Computed values

Calculations on Cd3SSe2 [I-4m2] with DFT-HSE06 yield a ΔH_f of -0.77 eV per atom.
With DFT-r2SCAN, we obtain for LaNiO3 [Imma] (+2.25% shear strain between [010] and [001]) a ⟨d_NN⟩ of 2.025 Å, a shortest Ni nearest-neighbour distance of 1.912 Å and a distance from Ni to its farthest first-shell neighbor of 1.928 Å.
With DSH, we obtain for GaAlB2N4 [R3m] (+0.5% biaxial strain in the (0001) plane) a calculated min. direct gap of 5.734 eV.
Calculations on VHfTaC3 [P-3m1] with DFT-r2SCAN yield an atomic volume of 10.8 Å^3/atom.
Calculations on D022 VPd3 [I4/mmm] (+4.5% shear strain between [100] and [001]) with DFT-r2SCAN yield a min. optical phonon freq. at Γ (imag. as negative) of 142.0 cm⁻¹.
With DFT-PBEsol, we obtain for ZnGeO3 (zinc metagermanate) [Amm2] (+0.8% uniaxial strain along [010]) a min. optical phonon freq. at Γ (imag. as negative) of 55.80 cm⁻¹, a one-third of the trace of the high-frequency dielectric tensor of 3.438 and a directionally averaged long-wavelength refractive index of 1.854.
With optB88-vdW, we obtain for Pb2TeBr2 [R-3m] (on the lattice of Pb2TeI2) a min. optical phonon freq. at Γ (imag. as negative) of 31.43 cm⁻¹.
Calculations on SOF2 (thionyl fluoride) [P1] with rVV10 yield a calculated band gap of 4.84 eV.
Calculations on Pb3SSe2 [C2/c] with DFT-PBEsol (remark: without LO-TO splitting) yield a highest optical phonon frequency at Γ of 184 cm⁻¹.
With PET-OMAD-S (machine-learned potential), we obtain for Ca2AsP7 [P1] a G_Hill of 21.75 GPa, a Hill Young's modulus E_H of 56.71 GPa, a ν_H of 0.303, an aggregate compressional wave velocity V_P of 5.348 km/s, a speed of sound (shear waves, polycrystal) of 2.842 km/s and a Debye temperature derived from elastic moduli of 332.8 K.
With DFT (LDA), we obtain for VMnGa [I4mm] a min. optical phonon freq. at Γ (imag. as negative) of 191.5 cm⁻¹.
Calculations on Li2MgZnN2 [R3m] (+4.5% shear strain between [11-20] and [1-100]) with r2SCAN+D4 yield a min. optical phonon freq. at Γ (imag. as negative) of 199.1 cm⁻¹, a one-third of the trace of the high-frequency dielectric tensor of 5.288 and a directionally averaged long-wavelength refractive index of 2.300.
With PET-OMAD-S (machine-learned potential), we obtain for GaAl2N3 [I4/mmm] (-1.6% biaxial strain in the (001) plane) an atomic volume of 8.5 Å^3/atom.
Calculations on Cs3RbTe2 [P-4m2] (+1.5% biaxial strain in the (001) plane) with DFT-r2SCAN (remark: without LO-TO splitting) yield a highest optical phonon frequency at Γ of 77 cm⁻¹.
Calculations on IrAgTe4 [P2/m] (at 1 GPa) with PET-OMAD-S (machine-learned potential) yield an atomic volume of 25.1 Å^3/atom.
With DFT (LDA), we obtain for TiTaNbIr [F-43m] a density of states within about 0.2 eV of the Fermi energy of 0.756 states/eV per atom and a mean Fermi speed of 3.669 10⁵ m/s.